We ran DFT-r2SCAN on tetragonal Au2In3Al (P-4m2) and found that its lightness in the CIE L*a*b* color space is 82, its a* is -4, its b* coordinate in CIELAB colour space is -12 and its CIELAB chroma is 13.

When monoclinic La3Rh2Ga4 (C2/m) is calculated with DFT-r2SCAN, the E_f is -0.79 eV atom⁻¹.